r2SCAN+rVV10 gives KSbS₂ (space group No. 14) a volume of 30 Å³/atom. DFT-r2SCAN predicts that SnTiO₃ (space group No. 162) has a volume of 22 Å³/atom. r2SCAN+rVV10 gives ThTe2 (space group Pnma) a volume of 32 Å³/atom. DFT-r2SCAN gives Mg2Ti4C3O3 (space group P-3m1) a volume of 10 Å³/atom.